Calculated properties

Formula  System  Functional  Remark  BE(Ge 3d5/2) relative to E_vac of the surface prior to adsorption (single-line experimental calibration) [eV]  ΔBE(Ge 3d5/2) vs. the substrate peak [eV]  Ge 3d5/2 BE shift from the substrate line (initial-state part only) [eV]  Final-state relaxation term in BE(Ge 3d5/2) − BE(substrate Ge 3d5/2) [eV]
bare Ge(100), with buckled dimers (p(2×2))  surface Ge atom (bonded to H and 3 Ge; 0.4 Å below the adsorbate-free surface's top heavy atom) beside the adsorbed product of the step H2S → SH* + H* (H2S dissociates at a bond to H), coverage 0.78 per nm²  r2SCAN ΔSCF on r2SCAN+rVV10 geometries  its lab check passed, but had no case like this; a 3p hole stands in for the 3d one; the product may have lower forms  33.96  0.16  0.00  0.16